Simulation summary

Within PET-OMat-S (machine-learned potential), RbKAuAs [P21/m] is found to have a formation energy of -0.51 eV/atom.

Within SevenNet-0 (machine-learned potential), Cu7Cd [Fm-3m] is found to have a volume of 13.0 Å³/atom.

Within DFT (PBEsol), MgHfTiO5 [Cmc21] ((001) in-plane biaxial strain of +2.4%) is found to have a hole mass (harmonic mean over directions) of 0.993 m_e, an energy relative to the unstrained cell of 14.57 meV/atom and a mean in-plane stress, positive in tension of 7.944 GPa.

Within HISS+SOC, Ti4WCo [Cmmm] is found to have a volume of 15.3 Å³/atom.

Within mBEEF, Ir4Rh5Ni [P4/mmm] (-0.5% [001] uniaxial strain) is found to have a density of states within about 0.2 eV of the Fermi level of 1.136 states/eV per atom.

Within GAM, Cd2Be4Se3Te3 [P3m1] ((0001) in-plane biaxial strain of +2.4%) is found to have a volume of 26.2 Å³/atom.

Within SevenNet-0 (machine-learned potential), MnNi5Ga4 [P4/mmm] (at 5 GPa) (remark: doubtful: it relaxed to a cell whose proportions differ from the given one's by over 8%) is found to have a volume of 12.1 Å³/atom.

Within DFT (PBEsol), NaSrTiBiO6 [F-43m] is found to have a volume of 12.9 Å³/atom.

Within r2SCAN meta-GGA, TaMoAuAl5 [Pmm2] ((100) in-plane biaxial strain of +0.5%) is found to have a lattice constant a of 3.706 Å, a lattice constant b of 3.829 Å, a lattice constant c of 8.799 Å, a density of 8.097 g/cm³, a mean distance to the nearest neighbour of 2.669 Å and a shortest distance from Al to its first shell of neighbours of 2.664 Å.

ZrTi6C2N5 [Cm] was studied in PET-OMat-S (machine-learned potential), where its volume equals 10.2 Å³/atom.

Within EAM (force field), W3Pt [Pm-3n] ((001) in-plane biaxial strain of -1%) is found to have a volume of 16.3 Å³/atom.

Within MACE-MPA-0 (machine-learned potential), Co6Sn5Al [Cmmm] is found to have a shear modulus (Hill average) of 32.34 GPa, a Young's modulus (Hill average) of 89.44 GPa, a Poisson's ratio (Hill average) of 0.383, a longitudinal speed of sound in a polycrystal of 4.299 km/s, a transverse speed of sound in a polycrystal of 1.871 km/s and an elastic Debye temperature of 257.5 K.